Simulation summary

monoclinic PoSeS (space group P2₁/m) was studied in r2SCAN+rVV10, where its Po–S nearest-neighbor distance equals 2.72 Å and its Po–Se nearest-neighbor distance equals 2.86 Å.

CaY2GaO (space group P4/mmm) was studied in DFT-r2SCAN, where its Ca–O nearest-neighbor distance equals 2.34 Å, its Y–O nearest-neighbor distance equals 2.36 Å and its Y–Ga nearest-neighbor distance equals 3.32 Å.

MgMoNi14 (space group P4/mmm) was studied in DFT-r2SCAN, where its closest Ni–Ni contact distance equals 2.45 Å, its Mg–Ni nearest-neighbor distance equals 2.50 Å and its Mo–Ni nearest-neighbor distance equals 2.50 Å.

Ca2SeS (space group P4/nmm) was studied in DFT-r2SCAN, where its Ca–S nearest-neighbor distance equals 2.82 Å and its Ca–Se nearest-neighbor distance equals 2.91 Å.

Within DFT-r2SCAN, La4PdSn8 (space group Pmm2) is found to have a Pd–Sn nearest-neighbor distance of 2.62 Å, a closest Sn–Sn contact distance of 2.90 Å and a La–Sn nearest-neighbor distance of 3.32 Å.

rhombohedral Ca₃PuO₆ (space group R3̄) was studied in DFT-r2SCAN, where its Pu–O nearest-neighbor distance equals 2.06 Å and its Ca–O nearest-neighbor distance equals 2.30 Å.

Within r2SCAN+rVV10, triclinic C₆H₃ONCl₄ (space group P1̄) is found to have a H–N nearest-neighbor distance of 1.02 Å, a C–H nearest-neighbor distance of 1.08 Å, a C–O nearest-neighbor distance of 1.22 Å, a C–N nearest-neighbor distance of 1.34 Å, a closest C–C contact distance of 1.39 Å and a C–Cl nearest-neighbor distance of 1.71 Å.

Within DFT-r2SCAN, monoclinic Ti₄W₂Al₃C₃ (space group C2/c) is found to have a W–C nearest-neighbor distance of 2.06 Å, a Ti–C nearest-neighbor distance of 2.10 Å and a W–Al nearest-neighbor distance of 2.79 Å.

Within DFT-r2SCAN, trigonal Co₂Rh₇ (space group P3̄1m) is found to have a Co–Rh nearest-neighbor distance of 2.62 Å and a closest Rh–Rh contact distance of 2.62 Å.

Zr4Rh5Ir (space group C2/m) was studied in DFT-r2SCAN, where its Zr–Rh nearest-neighbor distance equals 2.67 Å and its Zr–Ir nearest-neighbor distance equals 2.73 Å.

Within DFT-r2SCAN, orthorhombic Ti₆VSn (space group Amm2) is found to have a closest Ti–Ti contact distance of 2.75 Å, a Ti–Sn nearest-neighbor distance of 2.84 Å and a Ti–V nearest-neighbor distance of 2.84 Å.

Within DFT-r2SCAN, LaTaNbIr2 (space group I-4m2) is found to have a Nb–Ir nearest-neighbor distance of 2.58 Å, a Ta–Ir nearest-neighbor distance of 2.58 Å and a La–Ir nearest-neighbor distance of 3.44 Å.

LaFeSn2 (space group P-1) was studied in DFT-r2SCAN, where its Fe–Sn nearest-neighbor distance equals 2.55 Å and its La–Fe nearest-neighbor distance equals 3.24 Å.

Within DFT-r2SCAN, tetragonal MnCo₂GaC (space group P4/mmm) is found to have a Co–C nearest-neighbor distance of 1.90 Å, a Mn–C nearest-neighbor distance of 1.92 Å and a Mn–Ga nearest-neighbor distance of 2.68 Å.

rhombohedral Tl₆WO₁₂ (space group R3̄) was studied in DFT-r2SCAN, where its W–O nearest-neighbor distance equals 1.93 Å and its Tl–O nearest-neighbor distance equals 2.13 Å.

Within DFT-r2SCAN, monoclinic Sc₃Zn₂Al₂ (space group C2/m) is found to have a closest Zn–Zn contact distance of 2.40 Å, a Sc–Zn nearest-neighbor distance of 2.73 Å and a Zn–Al nearest-neighbor distance of 2.74 Å.

orthorhombic AgCr(SeO₃)₂ (space group Pna2₁) was studied in r2SCAN+U, where its Se–O nearest-neighbor distance equals 1.69 Å, its Cr–O nearest-neighbor distance equals 1.97 Å and its Ag–O nearest-neighbor distance equals 2.41 Å.

orthorhombic K₂Pd₃NpS₆ (space group Fmmm) was studied in DFT-r2SCAN, where its Pd–S nearest-neighbor distance equals 2.35 Å, its Np–S nearest-neighbor distance equals 2.71 Å and its K–S nearest-neighbor distance equals 3.21 Å.

orthorhombic ordered LaGe₁.₅Si₀.₅ (space group Imm2) was studied in DFT-r2SCAN, where its Ge–Si nearest-neighbor distance equals 2.44 Å, its closest Ge–Ge contact distance equals 2.56 Å and its La–Ge nearest-neighbor distance equals 3.27 Å.

tetragonal Ca₄ScIn₅ (space group P4/mmm) was studied in DFT-r2SCAN, where its Sc–In nearest-neighbor distance equals 3.11 Å and its Ca–In nearest-neighbor distance equals 3.31 Å.

orthorhombic La₃Ag₉Zn₂ (space group Immm) was studied in DFT-r2SCAN, where its Ag–Zn nearest-neighbor distance equals 2.68 Å, its closest Ag–Ag contact distance equals 2.71 Å and its La–Ag nearest-neighbor distance equals 3.19 Å.

Within r2SCAN+U+rVV10, CuClF (space group Pmmn) is found to have a Cu–F nearest-neighbor distance of 2.04 Å and a Cu–Cl nearest-neighbor distance of 2.22 Å.

orthorhombic ZrNiSi₃ (space group Cmmm) was studied in DFT-r2SCAN, where its Ni–Si nearest-neighbor distance equals 2.17 Å and its Zr–Si nearest-neighbor distance equals 2.88 Å.

orthorhombic Yb₃Cu₄Si₄ (space group Immm) was studied in DFT-r2SCAN, where its closest Si–Si contact distance equals 2.38 Å, its Cu–Si nearest-neighbor distance equals 2.44 Å and its Yb–Si nearest-neighbor distance equals 2.92 Å.